SrLaCuGaO5 (space group Cc, no. 9); DFT (r2SCAN); bulk modulus B0: 120 GPa
lanthanum iridium sulfide La5IrS4 (space group I4/m, no. 87); r2SCAN+rVV10; bulk modulus B0: 77 GPa
intermetallic Ca2YMg9 (space group R-3m, no. 166); DFT (r2SCAN); bulk modulus B0: 36 GPa
intermetallic Fe2Pt2Cu3 (space group C2/m, no. 12); DFT (r2SCAN); bulk modulus B0: 187 GPa
defect chalcopyrite ZnIn2Te4; r2SCAN+rVV10; bulk modulus B0: 32 GPa
intermetallic Y12Ni6Pb (space group Im-3, no. 204); DFT (r2SCAN); bulk modulus B0: 60 GPa
YAu2Si2 (space group I4/mmm); DFT (r2SCAN); bulk modulus B0: 127 GPa
InRhTeO6 (space group P-31c); DFT (r2SCAN); bulk modulus B0: 176 GPa
Rh2PtGa2 (space group P-3m1); DFT (r2SCAN); bulk modulus B0: 184 GPa
Mn3Ni2RhAs3 (space group Amm2); DFT (r2SCAN); bulk modulus B0: 130 GPa
lanthanum gallium selenide La2Ga2Se (space group R-3m, no. 166); r2SCAN+rVV10; bulk modulus B0: 71 GPa
Sr2Pd6Sn (space group C2/m); DFT (r2SCAN); bulk modulus B0: 97 GPa
barium gold silicide BaAu3Si (space group P4/nmm, no. 129); DFT (r2SCAN); bulk modulus B0: 79 GPa
Ti4GeSi (space group P4/mcc, no. 124); DFT (r2SCAN); bulk modulus B0: 144 GPa
Ca3Te2S (space group P-3m1, no. 164); r2SCAN+rVV10; bulk modulus B0: 47 GPa
intermetallic Ti4TaPt5 (space group P4/mmm, no. 123); DFT (r2SCAN); bulk modulus B0: 221 GPa
intermetallic NdZn2 (space group Imma, no. 74); DFT (r2SCAN); bulk modulus B0: 58 GPa
Pr4O4Se3 (space group Amm2, no. 38); DFT (r2SCAN); bulk modulus B0: 85 GPa
KSbP2S6 (space group P21, no. 4); DFT (r2SCAN); bulk modulus B0: 15 GPa
hafnium zirconium indium nitride Hf2ZrInN (space group P4/mmm, no. 123); DFT (r2SCAN); bulk modulus B0: 151 GPa
Sr8Ag (space group I4/mmm); DFT (r2SCAN); bulk modulus B0: 12 GPa
scandium manganese silicide Sc2MnSi2 (space group C2/m, no. 12); DFT (r2SCAN); bulk modulus B0: 101 GPa
intermetallic TiRh2Ir (space group P4/mmm, no. 123); DFT (r2SCAN); bulk modulus B0: 275 GPa
lithium hafnium fluoride Li2HfF6 (space group P-31m, no. 162); DFT (r2SCAN); bulk modulus B0: 67 GPa